{"formula": "PtPd2NiSi4", "sg": "Pm", "case": "-1.5% biaxial strain in the (001) plane", "xc": "MACE-MPA-0 (machine-learned potential)", "strain energy per atom [meV atom⁻¹]": 4.625, "⟨σ∥⟩ (tension positive) [GPa]": -3.533}
{"formula": "Cd6TeS3Se2", "sg": "Cm", "case": "+1% biaxial strain in the (001) plane, other dimensions held", "xc": "Stillinger-Weber (force field)", "strain energy per atom [meV atom⁻¹]": 2.152, "⟨σ∥⟩ (tension positive) [GPa]": 1.247}
{"formula": "Na2CaNI", "sg": "P4/mmm", "case": "-1.5% uniaxial strain along [100]", "xc": "GGA-PBEsol", "remark": "doubtful: it includes the strain energy of another functional's geometry", "strain energy per atom [meV atom⁻¹]": -1.104}
{"formula": "Co3NiSi4", "sg": "R3", "case": "+1.5% uniaxial strain along [1-100]", "xc": "SevenNet-0 (machine-learned potential)", "strain energy per atom [meV atom⁻¹]": 1.542, "tension-positive uniaxial stress [GPa]": 2.949}
{"formula": "SrTiO3", "sg": "P4/mbm", "case": "+1.6% biaxial strain in the (110) plane", "xc": "rigid-ion Morse (force field)", "strain energy per atom [meV atom⁻¹]": 4.676, "⟨σ∥⟩ (tension positive) [GPa]": 3.797}
{"formula": "KNaH2", "sg": "P4/mmm", "case": "+1.5% shear strain between [110] and [001]", "xc": "BLYP+D3(BJ)", "strain energy per atom [meV atom⁻¹]": 0.176, "shearing stress (τ) [GPa]": 0.221}
{"formula": "In4As3P", "sg": "P-43m", "case": "+0.8% biaxial strain in the (001) plane", "xc": "GGA-PBE", "strain energy per atom [meV atom⁻¹]": 0.661, "⟨σ∥⟩ (tension positive) [GPa]": 0.505}
{"formula": "GeSi5N8", "sg": "I-4", "case": "-2% uniaxial strain along [110]", "xc": "PET-MAD-S 1.6 (machine-learned potential)", "strain energy per atom [meV atom⁻¹]": 4.641, "tension-positive uniaxial stress [GPa]": -7.588}
{"formula": "Zn2SeTe", "sg": "P3m1", "case": "+3% uniaxial strain along [0001]", "xc": "PBE+D3(BJ)", "strain energy per atom [meV atom⁻¹]": 6.443, "tension-positive uniaxial stress [GPa]": 2.780}
{"formula": "cadmium indium selenide", "sg": "P-42m", "case": "+0.5% biaxial strain in the (001) plane", "xc": "r²SCAN", "strain energy per atom [meV atom⁻¹]": 0.214, "⟨σ∥⟩ (tension positive) [GPa]": 0.267}
{"formula": "LiZnSb", "sg": "P4/nmm", "case": "+1% biaxial strain in the (100) plane", "xc": "GGA-PBE", "strain energy per atom [meV atom⁻¹]": 0.421}
{"formula": "Ti3Pt2NiGe3", "sg": "I-4m2", "case": "+2.4% biaxial strain in the (001) plane", "xc": "GGA-PBE", "strain energy per atom [meV atom⁻¹]": 10.07, "⟨σ∥⟩ (tension positive) [GPa]": 4.231}
{"formula": "In5Al3N4P4", "sg": "P3m1", "case": "+1% biaxial strain in the (0001) plane", "xc": "GGA-PBE", "strain energy per atom [meV atom⁻¹]": 1.757, "⟨σ∥⟩ (tension positive) [GPa]": 1.615}
{"formula": "iron orthoniobate", "sg": "Cmmm", "case": "+1% biaxial strain in the (001) plane", "xc": "CHGNet 0.3.0 (machine-learned potential)", "remark": "not the ground state", "strain energy per atom [meV atom⁻¹]": 1.965, "⟨σ∥⟩ (tension positive) [GPa]": 2.694}
{"formula": "Mn6RuPtN2", "sg": "P4/mmm", "case": "-1.5% biaxial strain in the (001) plane", "xc": "MACE-MPA-0 (machine-learned potential)", "strain energy per atom [meV atom⁻¹]": 4.744, "⟨σ∥⟩ (tension positive) [GPa]": -4.779}
{"formula": "YGaAlN3", "sg": "Cm", "case": "+4.5% shear strain between [001] and [100]", "xc": "GGA-PBEsol", "strain energy per atom [meV atom⁻¹]": 7.210, "shearing stress (τ) [GPa]": 4.030}